First-principles data

| crystal | case | theory | remark | result |
|---|---|---|---|---|
| otherwise H-covered diamond(001)-2×1 | reaction C2H4(g) → C2H4* (addition to dangling bonds; one C atom bonds to the bare site) at a bare C atom, a neighbouring C bears H, 1.01 nm² cell | transition-state theory on r²SCAN+rVV10 | this method missed its lab check on barriers | log10 of the gas-surface reaction rate in s⁻¹ per free site at a reactant gas pressure of 1 Torr and 700 °C 2.5; log10 of the gas-surface reaction rate in s⁻¹ per free site at a reactant gas pressure of 1 Torr and 900 °C 2.6; log10 of the gas-surface reaction rate in s⁻¹ per free site at a reactant gas pressure of 1 Torr and 1100 °C 2.7 |
| H-covered Si(001)-2×1 | reaction Si2H6(g) + H* → Si2H5* + H2(g) (exchange with a surface group; the molecule's Si atom gives one of its own H atoms to the leaving group, and takes the surface's) at a surface Ge atom next to Si, 2.36 nm² cell | transition-state theory on RPBE//r²SCAN+rVV10 | not checked against measurements | log10 of the gas-surface reaction rate in s⁻¹ per free site at a reactant gas pressure of 1 Torr and 400 °C -13.7; log10 of the gas-surface reaction rate in s⁻¹ per free site at a reactant gas pressure of 1 Torr and 600 °C -9.6; log10 of the gas-surface reaction rate in s⁻¹ per free site at a reactant gas pressure of 1 Torr and 800 °C -7.0; log10 of the gas-surface reaction rate in s⁻¹ per free site at a reactant gas pressure of 1 Torr and 1000 °C -5.2 |
| (0001) face of alpha-quartz SiO2 bearing 9.7 geminal silanols per square nanometer | etch step (*O)Si(OH)3 + H2O(g) → *OH + Si(OH)4(g) (H2O breaking the last Si-O back bond; once the site has reacted with 1 H2O), 1.44 nm² cell | transition-state theory on RPBE//r²SCAN+rVV10 | r2SCAN+rVV10 missed its lab check on barriers; a higher saddle may lie on the way; the products lie above the transition state | log₁₀[r(1 Torr, 25 °C)/s⁻¹] for reaction from the gas phase (r per free site) -20.5; log₁₀[r(1 Torr, 250 °C)/s⁻¹] for reaction from the gas phase (r per free site) -11.2; log₁₀[r(1 Torr, 600 °C)/s⁻¹] for reaction from the gas phase (r per free site) -6.1; log10(k/s⁻¹) for barrier crossing from the adsorbed state at 25 °C -13.3; log10(k/s⁻¹) for barrier crossing from the adsorbed state at 250 °C -2.4 |
| H/GaN(0001) (adsorbed H outside the reacting site, 1 Sc atom in the nearest like top-layer site not bonded to it) | reaction NH3(g) + CH3* → NH2* + CH4(g) (exchange with a surface group; the molecule's H atom bonds to the surface group's C atom, and the rest of the molecule stays on the surface) at a surface Ga atom, H on three top atoms in four, a neighbouring Ga bears H, 1.05 nm² cell | transition-state theory on ωB97M-V//r²SCAN+rVV10 | not checked against measurements; the barrier may be largely the molecule's release from another site; the surface rearranged as it relaxed | log10 of the gas-surface reaction rate in s⁻¹ per free site at a reactant gas pressure of 1 Torr and 700 °C -1.1; log10 of the gas-surface reaction rate in s⁻¹ per free site at a reactant gas pressure of 1 Torr and 900 °C -0.6; log10 of the gas-surface reaction rate in s⁻¹ per free site at a reactant gas pressure of 1 Torr and 1100 °C -0.1; log10(k/s⁻¹) from the adsorbed state at 700 °C 4.6; log10(k/s⁻¹) from the adsorbed state at 900 °C 6.1; log10(k/s⁻¹) from the adsorbed state at 1100 °C 7.1 |
| Si(100)-(2×1):F with one F on each dimer atom | etch step (*Si)SiF3 + HF(g) → *SiH + SiF4(g) (HF breaking the last Si-Si back bond; once the site has reacted with 2 F2; Ge in place of one of the site's Si neighbours), 1.18 nm² cell | transition-state theory on ωB97M-V//r²SCAN+rVV10 | r2SCAN+rVV10 missed its lab check on barriers | log10 of the rate of passing over the activation barrier in s⁻¹ per available site, gas reactant at 1 Torr, 25 °C -18.6; log10 of the rate of passing over the activation barrier in s⁻¹ per available site, gas reactant at 1 Torr, 250 °C -9.7; log10 of the rate of passing over the activation barrier in s⁻¹ per available site, gas reactant at 1 Torr, 600 °C -4.9; log10(k/s⁻¹) from the adsorbed state at 25 °C -14.1; log10(k/s⁻¹) from the adsorbed state at 250 °C -3.3; log10(k/s⁻¹) from the adsorbed state at 600 °C 2.4 |
| Cl-terminated Ge(110) | reaction H2(g) + Cl* → H* + HCl(g) (exchange with a surface group; the two bonds swap partners) at a surface Ge atom, 1.36 nm² cell | transition-state theory on HSE06-D3(BJ)//r²SCAN+rVV10 | not checked against measurements; a higher saddle may lie on the way; includes the strain of a crowded layer | log10 of the gas-surface reaction rate in s⁻¹ per free site at a reactant gas pressure of 1 Torr and 300 °C -11.8; log10 of the gas-surface reaction rate in s⁻¹ per free site at a reactant gas pressure of 1 Torr and 400 °C -9.4; log10 of the gas-surface reaction rate in s⁻¹ per free site at a reactant gas pressure of 1 Torr and 500 °C -7.7 |
| H-covered GaN(000-1) | reaction GaCH3(g) + H* → GaH(CH3)* (insertion in a surface bond) at a surface N atom, H on three top atoms in four, 1.05 nm² cell | transition-state theory on ωB97M-V//r²SCAN+rVV10 | not checked against measurements | log10 of the gas-surface reaction rate in s⁻¹ per free site at a reactant gas pressure of 1 Torr and 700 °C 1.5; log10 of the gas-surface reaction rate in s⁻¹ per free site at a reactant gas pressure of 1 Torr and 900 °C 1.7; log10 of the gas-surface reaction rate in s⁻¹ per free site at a reactant gas pressure of 1 Torr and 1100 °C 1.9; log10(k/s⁻¹) from the adsorbed state at 700 °C 6.4; log10(k/s⁻¹) from the adsorbed state at 900 °C 7.6; log10(k/s⁻¹) from the adsorbed state at 1100 °C 8.4 |
| β-Si3N4(0001) with 6.0 NH2 and 6.0 NH per nm² | etch step (*N)2(*NH)Si(NH2) + H2O(g) → (*N)2Si(NH2)(OH)···*NH2 (H2O adding across the Si-N back bond (to *NH)), 1.50 nm² cell | transition-state theory on ωB97M-V//r²SCAN+rVV10 with a CCSD(T) cluster correction | r2SCAN+rVV10 missed its lab check on barriers | log10 of the rate of passing over the activation barrier in s⁻¹ per available site, gas reactant at 1 Torr, 25 °C -26.4; log10 of the rate of passing over the activation barrier in s⁻¹ per available site, gas reactant at 1 Torr, 250 °C -14.3; log10 of the rate of passing over the activation barrier in s⁻¹ per available site, gas reactant at 1 Torr, 600 °C -7.8; log10(k/s⁻¹) from the adsorbed state at 25 °C -21.8; log10(k/s⁻¹) from the adsorbed state at 250 °C -7.4; log10(k/s⁻¹) from the adsorbed state at 600 °C 0.3 |
| bare rutile TiO2(110) | etch step CH3Cl(g) → CH3 (on 1 O) + Cl (on 1 Ti) (CH3Cl breaking its C-Cl bond), 1.15 nm² cell | transition-state theory on ωB97M-V//r²SCAN+rVV10 | not checked against measurements; sensitive to the slab's thickness | log10 of the rate of passing over the activation barrier in s⁻¹ per available site, gas reactant at 1 Torr, 250 °C -10.6; log10 of the rate of passing over the activation barrier in s⁻¹ per available site, gas reactant at 1 Torr, 600 °C -5.5; log10(k/s⁻¹) from the adsorbed state at 25 °C -20.3; log10(k/s⁻¹) from the adsorbed state at 250 °C -6.5; log10(k/s⁻¹) from the adsorbed state at 600 °C 0.9 |
| clean Si(001)-2×1 with one Ga atom just underneath the site | reaction AsH3(g) → AsH2* + H* (dissociative adsorption) at the two atoms of one dimer (bare Si and bare Si), 2.36 nm² cell | transition-state theory on rev-vdW-DF2//r²SCAN+rVV10 | r2SCAN+rVV10 missed its lab check on barriers | log10 of the gas-surface reaction rate in s⁻¹ per free site at a reactant gas pressure of 1 Torr and 400 °C 3.9; log10 of the gas-surface reaction rate in s⁻¹ per free site at a reactant gas pressure of 1 Torr and 600 °C 3.6; log10 of the gas-surface reaction rate in s⁻¹ per free site at a reactant gas pressure of 1 Torr and 800 °C 3.5; log10 of the gas-surface reaction rate in s⁻¹ per free site at a reactant gas pressure of 1 Torr and 1000 °C 3.4 |
| molybdenum (110) surface with half a monolayer of oxygen adsorbed in three-fold hollows in a (2×1) pattern | reaction H2 → H* + H* (dissociative adsorption), 1.12 nm² cell | transition-state theory on rev-vdW-DF2//r²SCAN+rVV10 | r2SCAN+rVV10 missed its lab check on barriers | log10 of the gas-surface reaction rate in s⁻¹ per free site at a reactant gas pressure of 1 Torr and 100 °C 3.8; log10 of the gas-surface reaction rate in s⁻¹ per free site at a reactant gas pressure of 1 Torr and 200 °C 3.8; log10 of the gas-surface reaction rate in s⁻¹ per free site at a reactant gas pressure of 1 Torr and 300 °C 3.8; log10 of the gas-surface reaction rate in s⁻¹ per free site at a reactant gas pressure of 1 Torr and 400 °C 3.8 |
| clean TiO2-terminated (001) surface of tetragonal SrTiO3 | etch step *TiF + HF(g) → *TiF-F + H (on 1 O) (HF splitting its H-F bond; once the site has reacted with 1 HF), 1.21 nm² cell | transition-state theory on HSE06-D3(BJ)//r²SCAN+rVV10 | not checked against measurements; a barrierless path may exist; a higher saddle may lie on the way; a lower path may exist; a surface atom is also pulled from its site | log10 of the rate of passing over the activation barrier in s⁻¹ per available site, gas reactant at 1 Torr, 250 °C 0.5; log10 of the rate of passing over the activation barrier in s⁻¹ per available site, gas reactant at 1 Torr, 600 °C 1.1; log10(k/s⁻¹) from the adsorbed state at 25 °C -5.7; log10(k/s⁻¹) from the adsorbed state at 250 °C 2.2; log10(k/s⁻¹) from the adsorbed state at 600 °C 6.4 |
| adsorbate-free Al0.5Ga0.5As(110) | reaction PH3(g) → PH2* + H* (dissociative adsorption; PH2 goes to the Ga atom and H to the As atom) at two bonded surface atoms (bare Ga and bare As), 1.36 nm² cell | transition-state theory on rev-vdW-DF2//r²SCAN+rVV10 | r2SCAN+rVV10 missed its lab check on barriers; one random arrangement of the alloy | log10 of the gas-surface reaction rate in s⁻¹ per free site at a reactant gas pressure of 1 Torr and 400 °C -2.8; log10 of the gas-surface reaction rate in s⁻¹ per free site at a reactant gas pressure of 1 Torr and 550 °C -1.8; log10 of the gas-surface reaction rate in s⁻¹ per free site at a reactant gas pressure of 1 Torr and 700 °C -1.0; log10(k/s⁻¹) from the adsorbed state at 400 °C 2.9; log10(k/s⁻¹) from the adsorbed state at 550 °C 4.6; log10(k/s⁻¹) from the adsorbed state at 700 °C 5.8 |
| AlN(10-10) with all outermost Al and N atoms singly capped by F and H respectively | etch step *AlF + *NH + HCl(g) → *AlF-Cl + *NH-H (HCl splitting its H-Cl bond over AlF and NH), 0.93 nm² cell | transition-state theory on rev-vdW-DF2//r²SCAN+rVV10 | not checked against measurements | log₁₀[r(1 Torr, 25 °C)/s⁻¹] for reaction from the gas phase (r per free site) -28.8; log₁₀[r(1 Torr, 250 °C)/s⁻¹] for reaction from the gas phase (r per free site) -15.6; log₁₀[r(1 Torr, 600 °C)/s⁻¹] for reaction from the gas phase (r per free site) -8.5; log10(k/s⁻¹) for barrier crossing from the adsorbed state at 25 °C -25.2; log10(k/s⁻¹) for barrier crossing from the adsorbed state at 250 °C -9.7; log10(k/s⁻¹) for barrier crossing from the adsorbed state at 600 °C -1.5 |
| ZnF2(110) | ligand transfer F* + SiHCl(CH3)2 → Cl* + SiHF(CH3)2, which hands Cl to a top Zn atom (originally bonded to 5 F), 1.65 nm² cell | transition-state theory on ωB97M-V//r²SCAN+rVV10 | r2SCAN+rVV10 missed its lab check on barriers | log10 of the rate of passing over the activation barrier in s⁻¹ per available site, gas reactant at 1 Torr, 150 °C 2.0; log10 of the rate of passing over the activation barrier in s⁻¹ per available site, gas reactant at 1 Torr, 250 °C 1.7; log10 of the rate of passing over the activation barrier in s⁻¹ per available site, gas reactant at 1 Torr, 350 °C 1.5; log10(k/s⁻¹) from the adsorbed state at 150 °C 2.6; log10(k/s⁻¹) from the adsorbed state at 250 °C 4.5; log10(k/s⁻¹) from the adsorbed state at 350 °C 5.8 |
| am-HfO2 with 6.7 F per nm² of surface | ligand transfer F* + Al(CH3)3 → CH3* + AlF(CH3)2, which hands CH3 to a top Hf atom (originally bonded to 5 F and 1 O), 1.19 nm² cell | transition-state theory on HSE06-D3(BJ)//r²SCAN+rVV10 | r2SCAN+rVV10 missed its lab check on barriers; a higher saddle may lie on the way; a lower path may exist; one patch of a glass that a learned potential made; the products lie above the transition state; the surface is metastable, as it has a lower form | log10 of the rate of passing over the activation barrier in s⁻¹ per available site, gas reactant at 1 Torr, 150 °C 4.5; log10 of the rate of passing over the activation barrier in s⁻¹ per available site, gas reactant at 1 Torr, 250 °C 3.3; log10 of the rate of passing over the activation barrier in s⁻¹ per available site, gas reactant at 1 Torr, 350 °C 2.5; log10(k/s⁻¹) from the adsorbed state at 150 °C 4.9; log10(k/s⁻¹) from the adsorbed state at 250 °C 6.3; log10(k/s⁻¹) from the adsorbed state at 350 °C 7.2 |